Relaxed structures from a DFT study of one impact of a neutral 50 eV Ar atom on β-Si3N4(0001) with 6.0 F and 6.0 NH per nm²; incident along the normal, aimed at a point 0.1 Å from the highest Si atom, on a line that passes 0.93 Å from F 1.1 Å above the top and 0.10 Å from Si 0.1 Å below the top

They can include metastable forms, forms that only their symmetry keeps from distorting, and reference structures, such as a clean host or a free molecule. Many lattices were held, and may come from another functional. Learned potentials proposed many of the starting structures, and made any amorphous part.

A slab after an impact (9 F, 27 H, 60 N and 45 Si atoms), relaxed in r2SCAN with the first 60 atoms held:
141
Lattice="-6.5791 11.3953 0 -13.1581 0 0 0 0 22.3" pbc="T T F"
H -2.251 0.976 2
H -6.299 1.361 2
H -11.187 1.461 2
H -8.83 4.775 2
H -12.878 5.159 2
H -4.608 5.26 2
H -15.409 8.573 2
H -6.299 8.957 2
H -11.187 9.058 2
H -8.612 1.866 2.36
H -13.816 2.727 2.36
H -3.89 3.005 2.359
H -15.191 5.664 2.36
H -7.236 6.525 2.36
H -10.469 6.803 2.359
H -8.612 9.463 2.36
H -13.816 10.323 2.36
H -17.048 10.602 2.359
N -4.386 0 3.197
Si -2.672 0.212 3.197
Si -5.427 1.379 3.197
Si -11.638 2.207 3.197
N -13.362 2.392 3.197
N -8.549 2.426 3.197
N -4.406 2.779 3.197
N -10.965 3.798 3.197
Si -9.251 4.011 3.197
Si -12.006 5.177 3.197
Si -5.059 6.006 3.197
N -15.128 6.225 3.197
N -6.782 6.191 3.197
N -10.985 6.577 3.197
N -4.386 7.597 3.197
Si -15.83 7.809 3.197
Si -5.427 8.975 3.197
Si -11.638 9.804 3.197
N -13.362 9.989 3.197
N -8.549 10.023 3.197
N -17.564 10.375 3.197
N -8.772 0 4.649
N -2.173 1.02 4.649
N -11.188 1.372 4.649
N -6.376 1.406 4.649
Si -8.099 1.591 4.649
Si -14.31 2.42 4.649
Si -3.908 3.586 4.649
N -2.193 3.799 4.649
N -8.752 4.818 4.649
N -12.955 5.205 4.649
N -4.609 5.171 4.649
Si -14.678 5.389 4.649
Si -7.731 6.218 4.649
Si -10.487 7.384 4.649
N -8.772 7.597 4.649
N -15.331 8.617 4.649
N -11.188 8.969 4.649
N -6.376 9.003 4.649
Si -8.099 9.188 4.649
Si -14.31 10.017 4.649
Si -17.066 11.183 4.649
Si -11.652 2.224 6.042
N -4.392 0.001 6.107
Si -2.68 0.189 6.089
Si -5.422 1.39 6.102
N -13.377 2.38 6.108
N -8.539 2.423 6.102
N -4.397 2.798 6.106
N -10.968 3.804 6.131
Si -9.235 4.002 6.102
Si -11.997 5.205 6.099
Si -5.065 6.013 6.094
N -15.1 6.216 6.11
N -6.8 6.179 6.111
N -10.975 6.601 6.12
N -17.541 7.6 6.107
Si -15.818 7.81 6.108
Si -5.421 8.984 6.1
Si -11.664 9.805 6.105
N -13.382 9.979 6.095
N -8.53 10.01 6.108
N -17.578 10.4 6.101
N -2.207 1.001 7.542
N -11.163 1.394 7.497
N -4.574 5.209 7.542
N -8.773 0.002 7.576
N -6.362 1.417 7.552
Si -8.077 1.571 7.559
Si -14.359 2.378 7.551
Si -3.915 3.61 7.571
N -8.777 4.808 7.571
N -12.923 5.164 7.57
Si -14.654 5.381 7.571
Si -7.738 6.21 7.583
Si -10.49 7.446 7.58
N -15.352 8.622 7.56
N -11.191 9.01 7.564
N -6.345 9.013 7.566
Si -8.069 9.199 7.585
Si -14.286 10.01 7.61
Si -17.041 11.177 7.559
N -15.337 3.79 7.672
N -8.762 7.606 7.679
Si -11.662 2.401 8.716
N -13.299 2.343 8.949
N -4.441 2.751 8.936
N -15.125 6.264 8.947
Si -2.727 0.213 8.998
Si -5.43 1.371 9.012
N -8.61 2.421 8.957
Si -9.211 3.99 9.02
Si -12.004 5.222 9.022
Si -5.022 6.045 8.985
N -6.713 6.156 8.952
N -11.014 6.567 8.965
Si -15.819 7.812 9.006
Si -5.391 8.996 9.01
Si -11.745 9.844 9.017
N -13.378 10.068 9
N -8.544 10.097 8.961
N -17.585 10.406 8.992
N -17.527 7.623 9.123
N -4.407 0.004 9.158
N -10.949 3.816 9.207
H -16.885 10.515 9.743
H -8.524 1.84 9.799
H -13.708 2.757 9.784
H -4.021 3.051 9.812
H -15.152 5.731 9.811
H -7.167 6.441 9.818
H -10.682 6.96 9.844
H -8.596 9.541 9.812
H -14.272 10.705 9.986
F -2.225 1.081 10.248
F -6.313 1.506 10.326
F -8.777 4.79 10.325
F -12.918 5.172 10.327
F -4.54 5.237 10.279
F -11.162 8.988 10.254
F -6.34 8.956 10.298
F -15.375 8.516 10.352
F -15.024 11.197 10.545
